Computed values

[r²SCAN+rVV10] lone Li atom on unsupported monolayer 1H-MoS2 with one S vacancy on the upper face, under 6% in-plane biaxial tension (remark: not checked against measurements): energy barrier for penetration through the sheet from above, measured from the landing site = 1.91 eV, permeation barrier through the sheet from the lower side, relative to the adsorption site where the atom lands = 2.14 eV